[HSE06 hybrid DFT] Al2In3SbSe6 in No. 12: computed lowest direct bandgap = 0.659 eV